Computed values

According to r²SCAN, CuZn<sub>2</sub>F<sub>6</sub> in P2<sub>1</sub>/c, No. 14 has an electron density of states mass of 21 m_e, an effective density of conduction states at 300 K of 2.5e+21 per cm³, a distance to the next conduction band of its spin of 0.00 eV, a distance to the conduction bottom of the other spin of 1.83 eV, a hole density of states mass of 26 m_e and an effective density of valence states at 300 K of 3.4e+21 per cm³.